compound	theory	remark	result
TaB₂(10-12)/InGaSb₂(001) [zincblende (100)] stack	r2SCAN+rVV10	this method failed a lab check: work of separation	work of separation per unit area 2.21 J m-2
P6222 NbGe2(0001) on P4/nmm ZrSiS(001)	r2SCAN+rVV10	-	work of separation per unit area 1.03 J m-2; minimum interfacial distance 2.54 angstrom; contact potential difference Φ(film) − Φ(substrate) -0.48 eV
HfB₂(10-11)/Lu₂SiO₅(20-1) stack	r2SCAN+rVV10	this method failed a lab check: work of separation	work of separation per unit area 1.45 J m-2
P-62m CaP(10-10) on Fm-3m K2PtCl6(110)	r2SCAN+rVV10	-	work of separation per unit area 1.47 J m-2; minimum interfacial distance 2.66 angstrom; interface dipole Δ -2.09 eV
Fm-3m PbS(100) on Pm-3m SrTiO3(100)	r2SCAN+rVV10	-	work of separation per unit area 0.62 J m-2; minimum interfacial distance 2.62 angstrom; interface dipole Δ -0.06 eV
CuZn(110)/TaB(111) interface	r2SCAN+rVV10	-	interface separation energy 3.37 J m-2; work of adhesion (capped at twice the metal surface energy) 3.23 J m-2; wetting angle θ 0 degrees; equilibrium interface separation d_eq 1.75 angstrom
C2 Ni5Ge3(001) on Cm ScAl3N4(010) [wurtzite (11-20)]	r2SCAN+rVV10	this method failed a lab check: work of separation	work of separation per unit area 1.92 J m-2
TiSi₂(010) [Cmcm]/ErAs(100) stack	r2SCAN+rVV10	-	work of separation per unit area 1.74 J m-2; minimum interfacial distance 2.56 angstrom; contact potential difference Φ(film) − Φ(substrate) -0.39 eV
GeSb₂Te₄(0001)/LaP(100) stack	r2SCAN+rVV10	-	work of separation per unit area 0.49 J m-2; minimum interfacial distance 3.32 angstrom; interface dipole Δ 0.46 eV
GeSb₂Te₄(0001)/Rb₂PtS₂(011) stack	r2SCAN+rVV10	-	work of separation per unit area 0.32 J m-2; minimum interfacial distance 3.56 angstrom; interface dipole Δ 1.37 eV
La₂Si₂O₇(011)/LaNbO₄(010) stack	r2SCAN+rVV10	-	work of separation per unit area 1.14 J m-2; minimum interfacial distance 2.32 angstrom; interface dipole Δ -2.25 eV
TaSi₂(0001)/InAs(110) stack	r2SCAN+rVV10	this method failed a lab check: work of separation	work of separation per unit area 1.58 J m-2